Relaxed structures from a DFT study of an ordered monolayer of the alkyne C14H26 (C-H* + R-C≡CH → C-CH=CHR*, R = dodecyl) on diamond(111), with one H on each top C atom

They can include metastable forms, forms that only their symmetry keeps from distorting, and reference structures, such as a clean host or a free molecule. Many lattices were held, and may come from another functional. Learned potentials proposed many of the starting structures, and made any amorphous part.

A slab (70 C and 66 H atoms), relaxed in rev-vdW-DF2 with the first 21 atoms held:
136
Lattice="-8.8039 -2.1784 0 0 -4.3568 0 0 0 48" pbc="T T F"
H -7.546 -5.809 1
H -6.289 -3.631 1
H -3.773 -3.631 1
H -1.258 -3.631 1
H -5.031 -1.452 1
H -2.515 -1.452 1
H 0 -1.452 1
C -7.546 -5.809 2.101
C -6.289 -3.631 2.101
C -3.773 -3.631 2.101
C -1.258 -3.631 2.101
C -5.031 -1.452 2.101
C -2.515 -1.452 2.101
C 0 -1.452 2.101
C -7.546 -4.357 2.615
C -5.031 -4.357 2.615
C -2.515 -4.357 2.615
C -6.289 -2.178 2.615
C -3.773 -2.178 2.615
C -1.258 -2.178 2.615
C 0 0 2.615
C -7.547 -4.356 4.161
C -5.03 -4.359 4.161
C -2.516 -4.356 4.163
C -6.289 -2.178 4.153
C -3.771 -2.177 4.158
C -1.257 -2.179 4.163
C -0.001 0 4.163
C -8.8 -5.085 4.682
C -6.295 -5.088 4.671
C -3.769 -5.085 4.681
C -7.544 -2.899 4.676
C -5.03 -2.904 4.663
C -2.515 -2.899 4.68
C -1.264 -0.729 4.676
C -6.288 -5.084 6.216
C -3.776 -5.082 6.241
C -7.54 -2.902 6.226
C -5.029 -2.904 6.198
C -2.518 -2.906 6.234
C -0.001 -2.903 6.239
C -1.26 -0.725 6.22
C -8.802 -3.621 6.7
C -6.273 -3.639 6.69
C -3.783 -3.624 6.708
C -1.259 -3.638 6.713
C -5.038 -1.457 6.701
C -7.551 -5.803 6.779
C -2.526 -1.446 6.784
H -6.215 -3.687 7.791
H -1.252 -3.692 7.815
H -3.805 -3.584 7.81
H -5.059 -1.479 7.803
H 0 -1.397 7.794
C -7.451 -5.879 8.305
C -2.429 -1.521 8.309
H -6.96 -2.442 8.631
H -1.549 -2.082 8.634
H -4.091 -4.888 9.25
H -8.168 -4.093 9.292
C -7.691 -5.075 9.357
C -3.163 -1.106 9.354
C -7.236 -5.463 10.736
H -6.662 -2.049 10.668
H -1.819 -2.01 10.741
C -2.747 -1.411 10.768
H -6.523 -4.694 11.105
H -4.162 -3.037 11.056
H -2.495 -4.825 11.295
H -0.301 -4.15 11.402
C -3.801 -2.147 11.61
C -8.335 -5.633 11.789
H -4.68 -1.494 11.752
H -0.041 -2.489 11.97
H -2.421 -3.284 12.826
H -7.212 -2.756 12.88
C -3.256 -2.574 12.974
C -7.762 -6.175 13.097
H -4.801 -4.041 13.384
H -7.004 -5.465 13.486
H -2.812 -1.692 13.477
H -0.772 -0.598 13.775
C -4.297 -3.201 13.904
H -5.088 -2.459 14.12
C -8.798 -6.455 14.182
H -0.517 -3.34 14.457
H -2.963 -4.502 15.005
H -7.633 -3.649 15.132
C -3.701 -3.706 15.219
C -8.184 -2.734 15.427
H -5.354 -5.013 15.725
H -3.126 -2.886 15.695
H -7.423 -2.048 15.851
H -1.164 -1.587 16.079
C -4.738 -4.231 16.213
H -5.437 -3.416 16.479
C -0.398 -0.911 16.508
H -0.942 -4.355 16.822
H -3.452 -1.291 17.226
H -8.019 -4.659 17.407
C -4.115 -4.801 17.488
C -8.572 -3.755 17.729
H -3.455 -4.036 17.944
H -5.812 -1.658 18.074
H -7.811 -3.075 18.163
H -1.532 -2.646 18.379
C -5.136 -5.263 18.529
H -5.779 -4.409 18.815
C -0.778 -1.957 18.809
H -1.338 -1.056 19.124
H -3.858 -2.361 19.495
H -8.371 -5.684 19.713
C -4.489 -1.498 19.781
C -0.135 -2.61 20.031
H -3.795 -5.107 20.216
H -6.176 -2.693 20.427
H -8.19 -4.093 20.461
H -1.869 -3.721 20.698
C -5.487 -1.936 20.853
H -6.122 -5.433 21.14
C -1.137 -3.002 21.117
H -1.724 -2.112 21.413
H -4.176 -3.365 21.803
H -8.687 -2.316 22.048
C -4.812 -2.511 22.099
C -0.479 -3.614 22.353
H -4.124 -1.752 22.517
H -8.559 -5.067 22.772
H -6.486 -3.727 22.796
H -2.196 -4.765 23.055
C -5.795 -2.957 23.18
C -1.478 -4.019 23.437
H -6.407 -2.112 23.537
H -2.059 -3.15 23.787
H -5.271 -3.384 24.05
H -0.971 -4.46 24.31

A slab (70 C and 66 H atoms), relaxed in rev-vdW-DF2 with the first 21 atoms held:
136
Lattice="-8.8039 -2.1784 0 0 -4.3568 0 0 0 48" pbc="T T F"
H -7.546 -5.809 1
H -6.289 -3.631 1
H -3.773 -3.631 1
H -1.258 -3.631 1
H -5.031 -1.452 1
H -2.515 -1.452 1
H 0 -1.452 1
C -7.546 -5.809 2.101
C -6.289 -3.631 2.101
C -3.773 -3.631 2.101
C -1.258 -3.631 2.101
C -5.031 -1.452 2.101
C -2.515 -1.452 2.101
C 0 -1.452 2.101
C -7.546 -4.357 2.615
C -5.031 -4.357 2.615
C -2.515 -4.357 2.615
C -6.289 -2.178 2.615
C -3.773 -2.178 2.615
C -1.258 -2.178 2.615
C 0 0 2.615
C -7.545 -4.358 4.162
C -5.031 -4.356 4.163
C -2.515 -4.358 4.161
C -6.289 -2.179 4.163
C -3.775 -2.177 4.156
C -1.256 -2.177 4.156
C 0 0 4.163
C -6.283 -5.087 4.68
C -3.778 -5.084 4.676
C -7.551 -2.91 4.679
C -5.03 -2.898 4.678
C -2.515 -2.903 4.66
C 0 -2.898 4.676
C -1.253 -0.727 4.68
C -6.29 -5.087 6.235
C -3.773 -5.082 6.226
C -7.546 -2.908 6.229
C -5.028 -2.905 6.23
C -2.515 -2.901 6.193
C -0.004 -2.904 6.226
C -1.26 -0.723 6.238
C -7.55 -5.816 6.704
C -6.283 -3.633 6.712
C -3.762 -3.624 6.698
C -1.268 -3.62 6.7
C -2.519 -1.457 6.697
C -5.028 -1.456 6.784
C -0.01 -1.447 6.782
H -7.565 -5.844 7.8
H -6.25 -3.641 7.812
H -3.732 -3.576 7.805
H -1.288 -3.57 7.801
H -2.526 -1.504 7.796
C -8.737 -3.701 8.309
C -4.945 -1.371 8.314
H -4.077 -5.154 8.658
H -7.889 -4.3 8.658
H -6.649 -2.315 9.233
H -1.568 -0.433 9.172
C -5.73 -1.731 9.345
C -0.676 -1.051 9.323
C -5.488 -5.554 10.733
H -4.485 -5.09 10.789
H -8.268 -4.17 10.813
C -0.358 -1.343 10.761
H -6.202 -4.718 10.875
H -1.823 -2.929 11.003
H -0.098 -0.4 11.286
C -1.505 -2.01 11.533
H -2.388 -1.34 11.54
H -6.621 -2.754 11.708
C -5.705 -2.166 11.899
H -4.877 -2.896 11.956
H -0.228 -3.03 12.949
C -1.101 -2.347 12.969
H -6.638 -5.003 13.101
C -5.873 -5.792 13.232
H -2.578 -3.897 13.302
H -4.938 -5.255 13.492
H -0.748 -1.424 13.472
C -2.214 -2.978 13.804
H -3.079 -2.288 13.843
H -7.199 -2.903 14.096
C -6.296 -2.334 14.394
H -5.516 -3.093 14.591
H -0.918 -4.027 15.187
C -1.77 -3.319 15.228
H -7.387 -5.161 15.454
H -3.289 -4.818 15.584
C -6.602 -5.91 15.672
H -1.379 -2.405 15.718
H -5.708 -5.33 15.974
C -2.885 -3.916 16.085
H -3.727 -3.197 16.14
H -7.907 -3.06 16.521
C -7.053 -2.429 16.841
H -6.244 -3.137 17.105
H -1.599 -0.645 17.447
C -2.44 -4.282 17.5
H -8.304 -5.319 17.813
H -3.962 -1.425 17.855
H -2.036 -3.381 18.003
C -7.456 -5.981 18.076
H -6.625 -5.307 18.36
C -3.562 -4.875 18.352
H -4.405 -4.156 18.394
H -8.634 -3.194 18.994
C -7.836 -2.483 19.28
H -6.968 -3.108 19.57
H -2.287 -1.59 19.736
C -3.129 -0.87 19.774
H -4.647 -2.372 20.142
H -0.387 -3.258 20.216
H -2.728 -4.319 20.269
C -8.292 -6.025 20.489
C -4.255 -1.456 20.627
H -7.514 -5.28 20.742
H -5.103 -5.1 20.654
H -0.583 -1.07 21.491
C -8.594 -2.514 21.726
H -7.698 -3.11 21.985
H -2.973 -2.491 22.017
C -3.822 -1.783 22.056
H -5.328 -3.309 22.462
H -3.431 -0.866 22.536
H -1.12 -3.29 22.681
C -0.206 -3.857 22.935
C -4.942 -2.376 22.908
H -5.79 -1.675 22.993
H -8.233 -5.273 23.132
H -4.598 -2.61 23.928
H -1.227 -1.082 24.046
C -0.448 -0.317 24.203
H -8.333 -3.019 24.517
H -0.769 -4.032 25.038

A slab (70 C and 66 H atoms), relaxed in rev-vdW-DF2 with the first 21 atoms held:
136
Lattice="-8.8039 -2.1784 0 0 -4.3568 0 0 0 48" pbc="T T F"
H -7.546 -5.809 1
H -6.289 -3.631 1
H -3.773 -3.631 1
H -1.258 -3.631 1
H -5.031 -1.452 1
H -2.515 -1.452 1
H 0 -1.452 1
C -7.546 -5.809 2.101
C -6.289 -3.631 2.101
C -3.773 -3.631 2.101
C -1.258 -3.631 2.101
C -5.031 -1.452 2.101
C -2.515 -1.452 2.101
C 0 -1.452 2.101
C -7.546 -4.357 2.615
C -5.031 -4.357 2.615
C -2.515 -4.357 2.615
C -6.289 -2.178 2.615
C -3.773 -2.178 2.615
C -1.258 -2.178 2.615
C 0 0 2.615
C -7.547 -4.357 4.152
C -5.029 -4.355 4.158
C -2.515 -4.358 4.163
C -6.288 -2.181 4.16
C -3.774 -2.177 4.163
C -1.258 -2.178 4.164
C -0.001 0 4.161
C -8.801 -5.078 4.675
C -6.288 -5.082 4.661
C -3.772 -5.077 4.679
C -7.553 -2.91 4.67
C -5.027 -2.906 4.681
C -2.522 -2.908 4.677
C -1.254 -0.729 4.683
C -8.798 -5.082 6.225
C -6.288 -5.082 6.195
C -3.776 -5.082 6.233
C -7.546 -2.908 6.216
C -5.034 -2.903 6.241
C -2.518 -2.903 6.224
C -1.259 -0.725 6.241
C -7.531 -5.819 6.688
C -6.295 -3.636 6.7
C -1.255 -3.622 6.7
C -2.518 -1.457 6.715
C -5.041 -1.442 6.703
C -3.786 -3.627 6.785
C -0.005 -1.45 6.78
H -7.473 -5.869 7.789
H -6.313 -3.662 7.802
H -1.249 -3.574 7.793
H -2.514 -1.5 7.818
H -5.063 -1.389 7.803
C -8.698 -3.709 8.307
C -3.687 -3.664 8.314
H -8.166 -4.607 8.632
H -2.787 -4.183 8.663
H -5.346 -2.616 9.182
H -0.67 -4.124 9.281
C -4.405 -3.156 9.328
C -0.154 -0.729 9.354
H -7.899 -4.17 10.739
C -8.431 -3.199 10.731
C -3.907 -3.18 10.759
H -3.031 -2.504 10.822
H -3.527 -4.186 11.02
H -7.659 -2.431 10.951
H -5.456 -1.823 11.414
H -1.332 -4.463 11.702
C -4.931 -2.719 11.801
H -1.287 -1.871 11.845
H -5.707 -3.495 11.939
C -0.654 -0.965 11.867
H -3.559 -1.555 12.99
C -4.295 -2.367 13.147
C -8.794 -2.987 13.234
H -8.157 -2.081 13.203
H -8.103 -3.834 13.418
H -3.714 -3.234 13.523
H -5.952 -5.493 13.799
H -1.754 -4.298 14.118
C -5.299 -1.931 14.216
C -0.972 -0.675 14.396
H -5.97 -2.776 14.462
H -1.498 -1.635 14.565
H -4.012 -4.89 15.248
H -8.54 -5.815 15.475
C -4.641 -1.41 15.495
C -0.301 -0.209 15.686
H -3.945 -2.177 15.89
H -8.35 -3.132 16.008
H -6.367 -4.652 16.175
H -2.067 -3.605 16.471
C -5.639 -5.379 16.587
C -1.279 -4.298 16.828
H -6.231 -1.912 16.878
H -1.802 -0.878 17.104
H -4.408 -3.875 17.537
C -4.979 -4.778 17.829
H -0.069 -2.775 17.766
C -0.611 -3.695 18.062
H -4.229 -1.134 18.227
H -8.64 -2.214 18.44
H -6.727 -3.714 18.535
H -2.375 -2.685 18.797
C -5.966 -4.413 18.938
H -6.523 -5.318 19.249
C -1.589 -3.363 19.186
H -2.117 -4.284 19.503
H -4.742 -2.877 19.844
H -0.384 -1.802 20.074
C -5.297 -3.782 20.159
C -0.921 -2.715 20.397
H -4.534 -4.479 20.557
H -0.142 -3.397 20.794
H -7.03 -2.705 20.884
H -2.672 -1.67 21.118
C -6.271 -3.411 21.278
C -1.899 -2.359 21.515
H -6.832 -4.311 21.594
H -2.443 -3.269 21.832
H -5.016 -1.893 22.165
H -0.675 -0.816 22.402
C -5.581 -2.786 22.491
C -1.227 -1.717 22.728
H -4.826 -3.495 22.879
H -0.463 -2.412 23.127
H -7.3 -6.038 23.258
H -2.972 -4.995 23.474
C -6.544 -2.402 23.613
C -2.208 -1.346 23.84
H -7.084 -3.285 23.995
H -2.738 -2.236 24.216
H -6.013 -1.939 24.46
H -1.695 -0.874 24.692

A slab (38 C and 34 H atoms), relaxed in rev-vdW-DF2 with the first 12 atoms held:
72
Lattice="-5.0308 0 0 0 -4.3568 0 0 0 48" pbc="T T F"
H -3.773 -3.631 1
H -1.258 -3.631 1
H -2.515 -1.452 1
H 0 -1.452 1
C -3.773 -3.631 2.101
C -1.258 -3.631 2.101
C -2.515 -1.452 2.101
C 0 -1.452 2.101
C -3.773 -2.178 2.615
C -1.258 -2.178 2.615
C -2.515 0 2.615
C 0 0 2.615
C -2.516 -4.356 4.163
C -3.771 -2.178 4.16
C -1.259 -2.179 4.156
C 0 -0.002 4.163
C -2.514 -2.899 4.679
C 0 -2.904 4.666
C -3.768 -0.728 4.682
C -1.264 -0.731 4.675
C -2.513 -2.905 6.235
C 0 -2.903 6.204
C -3.775 -0.724 6.24
C -1.258 -0.729 6.223
C -3.78 -3.621 6.705
C -1.246 -3.64 6.701
C -0.004 -1.455 6.703
C -2.523 -1.445 6.786
H -1.211 -3.688 7.806
H -3.802 -3.573 7.804
H -0.009 -1.471 7.804
C -2.45 -1.53 8.315
H -1.658 -2.201 8.661
H -4 -0.336 9.195
C -3.16 -1.025 9.335
H -4.586 -2.818 10.793
H -2.122 -2.174 10.821
C -2.929 -1.421 10.767
C -4.208 -1.978 11.411
H -4.995 -1.2 11.378
H -2.592 -0.546 11.362
H -0.736 -3.728 12.853
H -3.268 -3.267 12.876
C -4.019 -2.454 12.851
C -0.287 -2.94 13.493
H -1.018 -2.109 13.507
H -3.594 -1.63 13.459
H -4.436 -4.338 14.892
C -0.114 -3.488 14.909
H -1.91 -0.336 14.894
C -1.429 -3.937 15.546
H -4.673 -2.714 15.548
H -2.13 -3.08 15.581
H -3.083 -1.338 16.938
H -0.577 -1.025 16.915
C -1.267 -0.16 16.951
H -3.274 -4.079 17.63
H -0.775 -3.766 17.601
C -2.587 -0.59 17.59
H -1.741 -2.046 18.948
H -4.242 -2.345 19.006
C -2.421 -1.174 18.992
C -3.737 -1.594 19.646
H -1.916 -0.429 19.638
H -4.422 -0.725 19.686
H -2.873 -3.034 21.006
H -0.356 -3.358 21.099
C -3.559 -2.168 21.052
C -4.874 -2.59 21.704
H -3.056 -1.414 21.688
H -0.531 -1.735 21.802
H -4.712 -3.011 22.709

A slab (38 C and 34 H atoms), relaxed in rev-vdW-DF2 with the first 12 atoms held:
72
Lattice="2.5154 4.3568 0 -2.5154 4.3568 0 0 0 48" pbc="T T F"
H 0 2.905 1
H -1.258 5.083 1
H 1.258 5.083 1
H 0 7.261 1
C 0 2.905 2.101
C -1.258 5.083 2.101
C 1.258 5.083 2.101
C 0 7.261 2.101
C 0 0 2.615
C -1.258 2.178 2.615
C 1.258 2.178 2.615
C 0 4.357 2.615
C 0 0 4.167
C -1.257 2.179 4.157
C 1.257 2.179 4.156
C 0 4.356 4.159
C 0.001 1.458 4.676
C -1.253 3.627 4.678
C 1.252 3.627 4.677
C -0.001 5.811 4.666
C 0.001 1.453 6.228
C -1.258 3.628 6.231
C 1.256 3.63 6.23
C -0.002 5.812 6.207
C -1.256 5.081 6.704
C 1.256 5.087 6.693
C -0.001 7.262 6.711
C -0.002 2.893 6.783
H -1.247 5.092 7.805
H 1.249 5.116 7.787
H 0.003 7.251 7.822
C 0.039 2.994 8.312
H 0.217 4.017 8.657
H -0.207 1.057 9.212
C -0.031 2.132 9.338
H -0.338 5.938 10.747
C 0.237 2.54 10.761
H 0.583 3.589 10.789
H -0.688 2.499 11.371
H -1.626 4.946 11.442
C -1.228 5.98 11.406
H -0.327 7.416 12.749
H 1.019 5.252 12.804
C -0.804 6.417 12.807
H 0.815 2.192 13.445
C 0.157 5.434 13.474
H -0.345 4.453 13.587
H -1.338 2.526 14.716
H -0.036 0.362 14.814
C 0.67 5.904 14.835
C 1.629 4.916 15.496
H -0.189 6.092 15.509
H 1.119 3.941 15.627
H 0.158 2.014 16.71
C -0.353 1.04 16.845
H -1.059 4.209 16.827
C -1.907 4.413 17.509
H 1.313 5.597 17.526
H 0.097 7.797 17.649
H -0.854 5.873 18.711
H 0.434 3.712 18.865
C -1.373 4.904 18.854
H 0.292 0.762 19.528
C -0.424 3.919 19.534
H -0.94 2.948 19.666
H 0.616 5.37 20.753
C 0.093 4.404 20.888
H -0.612 7.544 20.925
C 1.029 3.404 21.562
H -0.766 4.616 21.551
H 0.515 2.446 21.749
H 1.402 3.778 22.529

A slab (38 C and 34 H atoms), relaxed in rev-vdW-DF2 with the first 12 atoms held:
72
Lattice="2.5154 4.3568 0 -2.5154 4.3568 0 0 0 48" pbc="T T F"
H 0 2.905 1
H -1.258 5.083 1
H 1.258 5.083 1
H 0 7.261 1
C 0 2.905 2.101
C -1.258 5.083 2.101
C 1.258 5.083 2.101
C 0 7.261 2.101
C 0 0 2.615
C -1.258 2.178 2.615
C 1.258 2.178 2.615
C 0 4.357 2.615
C -0.001 0 4.156
C -1.258 2.178 4.159
C 1.258 2.178 4.167
C 0 4.357 4.157
C -0.005 1.448 4.677
C -1.258 3.632 4.669
C 1.258 3.637 4.674
C 0.005 5.806 4.678
C 0.001 1.451 6.229
C -1.258 3.631 6.213
C 1.258 3.634 6.222
C -0.001 5.81 6.232
C 0.001 2.903 6.695
C -1.258 5.083 6.713
C -0.001 7.262 6.702
C 1.259 5.086 6.782
H 0.006 2.888 7.793
H -1.26 5.083 7.824
H -0.005 7.256 7.806
C 1.239 4.992 8.311
H 1.143 3.961 8.675
H -1.121 2.588 9.213
C 1.292 5.862 9.335
H -1.805 4.505 10.732
H 0.716 4.408 10.797
C 1.251 5.376 10.761
C 0.123 0.817 11.39
H 0.675 1.777 11.418
H 0.668 6.079 11.387
H 1.938 3.643 12.737
C 0.027 0.213 12.792
H -0.563 3.585 12.758
C -1.142 4.245 13.433
H -0.544 5.172 13.535
H 1.976 5.256 13.452
H 0.636 7.005 14.691
H 0.648 2.585 14.766
C -1.278 3.573 14.8
C 0.06 3.227 15.451
H -1.859 4.228 15.478
H 0.656 4.152 15.579
H -0.683 1.6 16.668
C -0.089 2.526 16.801
H -0.676 5.899 16.783
C 1.243 2.181 17.463
H -0.682 3.166 17.483
H -0.681 7.464 17.599
H -2.017 4.904 18.672
H 0.499 4.856 18.817
C -1.432 5.835 18.811
H 0.477 2.113 19.485
C -0.104 5.5 19.487
H 0.485 6.43 19.616
H -0.844 3.879 20.711
C -0.265 4.812 20.843
H 1.69 3.844 20.878
C 1.071 4.499 21.514
H -0.873 5.454 21.506
H 1.648 5.421 21.695
H 0.933 3.994 22.483

A slab (44 C and 36 H atoms), relaxed in rev-vdW-DF2 with the first 15 atoms held:
80
Lattice="-6.2885 2.1784 0 0 -4.3568 0 0 0 48" pbc="T T F"
H -1.258 -3.631 1
H -5.031 -1.452 1
H -2.515 -1.452 1
H 0 -1.452 1
H -3.773 0.726 1
C -1.258 -3.631 2.101
C -5.031 -1.452 2.101
C -2.515 -1.452 2.101
C 0 -1.452 2.101
C -3.773 0.726 2.101
C -3.773 -2.178 2.615
C -1.258 -2.178 2.615
C -5.031 0 2.615
C -2.515 0 2.615
C 0 0 2.615
C -3.775 -2.177 4.16
C -1.256 -2.179 4.158
C -5.03 0 4.167
C -2.517 -0.001 4.159
C -6.287 2.178 4.159
C -2.516 -2.903 4.663
C -6.284 -0.731 4.679
C -3.777 -0.728 4.685
C -1.257 -0.726 4.667
C -5.032 1.458 4.682
C -2.517 -2.902 6.198
C -0.003 -2.907 6.234
C -3.769 -0.725 6.249
C -1.257 -0.727 6.211
C -5.031 1.451 6.239
C -1.274 -3.63 6.697
C -2.502 -1.458 6.703
C -0.008 -1.456 6.711
C -3.764 0.735 6.711
C -5.021 -1.448 6.79
H -1.34 -3.619 7.804
H -2.455 -1.491 7.809
H -0.034 -1.486 7.818
H -3.741 0.783 7.813
C -5.143 -1.484 8.314
H -6.081 -1.944 8.625
H -3.438 -0.562 9.226
C -4.415 -1.041 9.349
H -0.72 -3.142 10.344
H -0.167 -0.428 10.712
C -4.892 -1.09 10.779
C -0.046 -3.723 11.006
H -4.774 -0.071 11.204
H -4.205 -1.718 11.384
H -2.6 -3.4 11.953
C -0.503 -3.534 12.453
H -2.088 -0.656 12.465
H -0.37 -2.472 12.737
C -1.959 0.423 12.684
H -6.136 -1.933 13.135
H -4.55 0.847 13.595
C -2.45 0.725 14.1
H -4.04 -0.747 14.159
H -2.321 -2.551 14.305
C -3.909 0.338 14.342
H -1.806 0.203 14.834
H -0.216 -1.395 15.25
C -4.401 0.682 15.747
H -5.978 -0.799 15.829
H -4.279 -2.587 15.921
C -5.856 0.288 16
H -3.752 0.187 16.496
H -2.163 -1.431 16.929
C -0.055 -1.537 17.405
H -1.633 -3.017 17.492
H -6.223 1.73 17.572
C -1.507 -1.931 17.668
H -5.692 0.151 18.155
H -4.105 -1.486 18.601
C -1.98 -1.587 19.081
H -3.583 -3.062 19.226
C -3.437 -1.974 19.331
H -1.846 -0.502 19.253
H -1.326 -2.093 19.816
H -3.773 -1.685 20.339

A slab (44 C and 36 H atoms), relaxed in rev-vdW-DF2 with the first 15 atoms held:
80
Lattice="-6.2885 2.1784 0 0 -4.3568 0 0 0 48" pbc="T T F"
H -1.258 -3.631 1
H -5.031 -1.452 1
H -2.515 -1.452 1
H 0 -1.452 1
H -3.773 0.726 1
C -1.258 -3.631 2.101
C -5.031 -1.452 2.101
C -2.515 -1.452 2.101
C 0 -1.452 2.101
C -3.773 0.726 2.101
C -3.773 -2.178 2.615
C -1.258 -2.178 2.615
C -5.031 0 2.615
C -2.515 0 2.615
C 0 0 2.615
C -3.772 -2.178 4.159
C -1.26 -2.177 4.16
C -5.029 -0.001 4.158
C -2.515 0 4.167
C -0.002 -0.001 4.159
C -2.517 -2.899 4.682
C -0.001 -2.904 4.664
C -3.769 -0.731 4.678
C -1.261 -0.728 4.685
C -5.03 1.453 4.668
C -2.516 -2.906 6.238
C 0 -2.902 6.2
C -3.777 -0.729 6.231
C -1.253 -0.725 6.249
C -5.031 1.452 6.211
C -1.249 -3.621 6.711
C -5.045 -1.452 6.7
C -6.275 0.721 6.704
C -3.782 0.72 6.709
C -2.508 -1.445 6.789
H -1.226 -3.575 7.812
H -5.099 -1.439 7.809
H -6.227 0.688 7.809
H -3.81 0.679 7.814
C -2.604 -1.511 8.312
H -3.484 -2.068 8.647
H -0.943 -0.499 9.217
C -1.864 -1.077 9.344
H -3.164 -2.002 10.751
C -2.232 -1.406 10.763
H -0.733 -2.974 10.853
H -2.457 -0.48 11.329
H -5.749 1.359 11.256
C -1.139 -2.188 11.517
C -6.287 0.842 12.076
H -4.776 -0.7 12.239
H -1.609 -2.719 12.365
H -0.427 -0.538 12.711
H -3.729 -2.844 12.939
C -5.295 0.019 12.9
H -5.857 -0.596 13.63
H -2.695 -0.628 13.741
C -4.265 0.86 13.653
H -4.791 1.547 14.345
C -3.252 0.026 14.44
H -1.738 -2.788 14.572
H -3.792 -0.659 15.121
C -2.261 -3.492 15.247
H -0.698 -0.631 15.288
H -2.816 -2.856 15.963
C -1.228 0.03 16.003
H -5.954 -0.654 16.058
H -1.747 -0.649 16.707
C -0.205 -3.488 16.769
H -4.969 1.514 16.872
H -0.733 -2.806 17.461
C -5.484 -2.143 17.558
H -3.922 -0.654 17.558
C -4.445 -1.295 18.292
H -6.024 1.579 18.286
H -2.877 -2.811 18.416
H -4.965 -0.601 18.977
C -3.421 -2.114 19.076
H -2.676 -1.464 19.564
H -3.907 -2.717 19.861

A slab (44 C and 36 H atoms), relaxed in rev-vdW-DF2 with the first 15 atoms held:
80
Lattice="-6.2885 2.1784 0 0 -4.3568 0 0 0 48" pbc="T T F"
H -1.258 -3.631 1
H -5.031 -1.452 1
H -2.515 -1.452 1
H 0 -1.452 1
H -3.773 0.726 1
C -1.258 -3.631 2.101
C -5.031 -1.452 2.101
C -2.515 -1.452 2.101
C 0 -1.452 2.101
C -3.773 0.726 2.101
C -3.773 -2.178 2.615
C -1.258 -2.178 2.615
C -5.031 0 2.615
C -2.515 0 2.615
C 0 0 2.615
C -3.771 -2.177 4.161
C -1.258 -2.178 4.158
C -5.029 -0.001 4.159
C -2.516 0 4.166
C -0.002 -0.001 4.157
C -2.513 -2.899 4.681
C 0 -2.904 4.667
C -3.769 -0.728 4.685
C -1.262 -0.732 4.677
C -5.031 1.453 4.665
C -2.513 -2.905 6.236
C 0 -2.905 6.21
C -1.254 -0.73 6.23
C -5.032 1.456 6.201
C -3.776 -0.724 6.251
C -1.247 -3.639 6.705
C -5.045 -1.456 6.705
C -6.278 0.725 6.702
C -3.781 0.739 6.706
C -2.518 -1.445 6.792
H -1.212 -3.689 7.809
H -5.093 -1.487 7.81
H -6.241 0.735 7.813
H -3.805 0.798 7.804
C -2.459 -1.542 8.323
H -1.71 -2.254 8.683
H -3.995 -0.299 9.136
C -3.194 -1.023 9.316
H -4.787 1.496 10.466
C -3.135 -1.485 10.745
H -2.357 -2.262 10.869
H -5.272 -1.242 10.975
C -4.515 -2.033 11.151
H -2.871 -0.648 11.424
H -0.064 -1.59 12.207
C -4.633 -2.512 12.596
H -0.466 0.041 12.753
H -3.918 1.017 12.778
C -6.053 1.379 12.924
H -4.34 -1.697 13.286
H -1.694 -2.518 13.933
C -6.23 0.861 14.351
H -2.055 -0.88 14.493
H -5.549 0.002 14.52
C -1.378 -1.743 14.658
H -5.917 1.643 15.069
H -3.333 0.906 15.665
C -1.568 -2.269 16.08
H -0.895 -3.135 16.243
H -3.677 -1.813 16.235
C -3.006 -2.681 16.391
H -1.243 -1.496 16.803
H -4.955 -0.043 17.426
C -3.186 -3.213 17.813
H -2.515 0.274 17.963
H -5.295 1.598 17.988
C -4.619 0.733 18.142
H -2.85 -2.445 18.536
H -0.274 -3.176 19.197
C -4.785 0.21 19.57
H -4.103 -0.648 19.72
H -0.625 -1.539 19.792
C -6.219 -0.212 19.889
H -4.456 0.989 20.282
H -0.022 -2.783 20.914
